Simulation summary

r²SCAN+rVV10 on rev-vdW-DF2 geometries run on bare Pt(111) substrate, ordered monolayer of the phosphonic acid C6H2F5O3P (R-PO(OH)2 → RPO3H* + ½ H2, R = pentafluorophenyl), 3.75 molecules per nm², 2 per cell (remark: not checked against measurements; includes a rearrangement of the surface) finished: reaction energy per molecule relative to the uncoated surface and gas-phase molecules (negative = favorable) = -1.51 eV